Task: estimate the r2SCAN result for an O atom (bonded to 1 In and 2 Ga; 2.53 Å from the defect) at an O vacancy (charge +2; the missing O was bonded to 2 Ga and 1 Zn; nearest metals Ga at 2.5 Å, Ga at 2.9 Å, Zn at 3.0 Å, Ga at 3.6 Å and In at 3.8 Å) in reduced-density amorphous InGaZnO4 (ρ = 4.75 g cm⁻³) (remark: such values missed their lab check; a learned potential made the glass).
Answer: C_Q (e²qQ/h) of ¹⁷O 5.54 MHz and η (EFG) 0.56